Computed values

Q: What does r²SCAN give for an added Mg atom in organosilicate glass (SiCOH), methyl-to-silicon ratio 2:3 (averaged over cells with only the lowest-energy site of each counted) (remark: not checked against measurements; the glass is a bond-switching model)?
A: The transition level (2+/0) above E<sub>v</sub> is 3.39 eV.

Task: estimate the r2SCAN+rVV10 + spin-orbit coupling result for an in-plane S divacancy in free-standing puckered monolayer GeS (remark: the same atoms are lower as another defect; such values missed their lab check).
Answer: donor level (+/0) above E<sub>v</sub> 0.51 eV, donor level (+/0) below E<sub>c</sub> 1.45 eV, CTL (+1/0) w.r.t. vacuum -4.83 eV, acceptor level (0/-) above E<sub>v</sub> 1.55 eV, acceptor level (0/-) below E<sub>c</sub> 0.41 eV and CTL (0/-1) w.r.t. vacuum -3.79 eV

Q: What does HISS give for C on Si's site next to a vacancy of Si in diamond cubic Si [Fd-3m] (net spin 1 μB at charge +1 and 0 μB at charge 0) (remark: the spin is unsure; may be a broken-symmetry spin state; this method missed its lab check)?
A: The donor level (+/0) above E<sub>v</sub> is 0.34 eV and the donor level (+/0) below E<sub>c</sub> is 1.08 eV.

Q: What does G0W0@r2SCAN + r2SCAN relaxation energies give for Cu replacing Al in Al<sub>2</sub>MgO<sub>4</sub> spinel (remark: less sure for a partly filled d or f shell; the host's gap may be too narrow; not converged with the cell's size; not checked against measurements)?
A: The double acceptor level (-/2-) above E<sub>v</sub> is 6.87 eV.

Q: What does r²SCAN give for Cl replacing O in C-type Y<sub>2</sub>O<sub>3</sub> (ground-state structure at each charge state q) (remark: not checked against measurements)?
A: The acceptor level (0/-) above E<sub>v</sub> is 4.37 eV, the d(E<sub>T</sub> − E<sub>V</sub>)/dp, 0/-1 level is 17 meV/GPa and the pressure coefficient of the depth of the (0/-1) charge transition level below the conduction band edge is 10 meV/GPa.

Task: estimate the r2SCAN+rVV10 result for Zr substituting for Mo in free-standing monolayer 2H-MoTe<sub>2</sub> (remark: such values missed their lab check).
Answer: double acceptor level (-/2-) above E<sub>v</sub> 1.09 eV, double acceptor level (-/2-) below E<sub>c</sub> 0.08 eV and CTL (-1/-2) w.r.t. vacuum -3.98 eV

Q: What does r2SCAN with HSE06 band edges give for interstitial Mn in ZrO2 [Pca21] (remark: a lower state may be missing; less sure for a partly filled d or f shell; a charge may not be stable; the host's gap may be too narrow)?
A: The donor level (+/0) above E<sub>v</sub> is 4.07 eV, the donor level (+/0) below E<sub>c</sub> is 1.43 eV, the acceptor level (0/-) above E<sub>v</sub> is 4.21 eV, the acceptor level (0/-) below E<sub>c</sub> is 1.29 eV, the double acceptor level (-/2-) above E<sub>v</sub> is 4.99 eV and the double acceptor level (-/2-) below E<sub>c</sub> is 0.50 eV.

Q: What does HSE give for an As interstitial in ferroelectric TaLiO<sub>3</sub> (remark: a lower state may be missing; the host's gap is unsure; this method missed its lab check)?
A: The transition level (-/3-) above E<sub>v</sub> is 4.63 eV and the transition level (-/3-) below E<sub>c</sub> is 0.86 eV.

Task: estimate the HSE result for Sb replacing Zr in ZrHfO<sub>4</sub> [P2<sub>1</sub>, no. 4] (ordered alloy) (remark: the host's gap may be too narrow; this method missed its lab check).
Answer: transition level (+/-) above E<sub>v</sub> 3.25 eV and transition level (+/-) below E<sub>c</sub> 2.49 eV

Task: estimate the DD-r2SCAN result for a vacancy on the As sublattice next to a H interstitial in GaAs (ground-state structure at each charge state q).
Answer: transition level (2+/0) above E<sub>v</sub> 0.54 eV, d(E<sub>T</sub> − E<sub>V</sub>)/dp, +2/0 level -67 meV/GPa and pressure coefficient of the depth of the (+2/0) charge transition level below the conduction band edge 181 meV/GPa

Q: What does PBEsol on r2SCAN geometries give for normal-density amorphous SiO<sub>2</sub> prepared by bond switching with a single Cu interstitial (averaged over cells with only the lowest-energy site of each counted) (remark: not checked against measurements; the glass is a bond-switching model)?
A: The double donor level (2+/+) above E<sub>v</sub> is 0.07 eV and the transition level (+/-) above E<sub>v</sub> is 3.85 eV.

Task: estimate the DD-RSH-CAM + a hydrogenic model with r2SCAN's band mass result for Te replacing Sb in InSb (remark: an unsure finite-size correction; spin-orbit coupling matters here, and is left out; this method missed its lab check).
Answer: donor level (+/0) above E<sub>v</sub> 0.44 eV and donor level (+/0) below E<sub>c</sub> 0.00 eV
In the lab, InSb (F-43m) shows a defect level below the conduction band of 1 meV (for Te, shallow donor, approximate) and a defect level below the conduction band of 0.6 meV (for Te, donor, Sb site).

Q: What does HSE give for Y on Al's site next to a vacancy of Al in wurtzite AlN [P63mc] (in its lowest form at each charge) (remark: its two charges lie on unlike sites or axes; not checked against measurements)?
A: The double acceptor level (-/2-) above E<sub>v</sub> is 2.30 eV, the d(E<sub>T</sub> − E<sub>V</sub>)/dp, -1/-2 level is -6 meV/GPa and the pressure coefficient of the depth of the (-1/-2) charge transition level below the conduction band edge is 49 meV/GPa.

Task: estimate the HSE result for Mo replacing Cd in wurtzite CdS (remark: less sure for a partly filled d or f shell).
Answer: double donor level (2+/+) above E<sub>v</sub> 1.31 eV, double donor level (2+/+) below E<sub>c</sub> 0.92 eV, donor level (+/0) above E<sub>v</sub> 1.90 eV and donor level (+/0) below E<sub>c</sub> 0.33 eV

Task: estimate the HSE result for single C adatom on a freestanding 1T-PtSe<sub>2</sub> monolayer (remark: the same atoms are lower as another defect; an unsure charge correction; such values missed their lab check).
Answer: double donor level (2+/+) above E<sub>v</sub> -0.33 eV, double donor level (2+/+) below E<sub>c</sub> 2.31 eV and CTL (+2/+1) w.r.t. vacuum -6.46 eV

Task: estimate the r²SCAN result for interstitial oxygen in low-density amorphous InGaZnO<sub>4</sub> (5.24 g/cm³) (at a site where it rests at charge 0 as a peroxide ion, with O bonded to Ga at 1.93 Å, In at 2.14 Å, and O bonded to In at 2.24 Å, Zn at 2.31 Å, In at 2.31 Å) (remark: a learned potential made the glass; not checked against measurements, and a related check on crystals missed; one site in one model).
Answer: transition level (0/2-) above E<sub>v</sub> 0.64 eV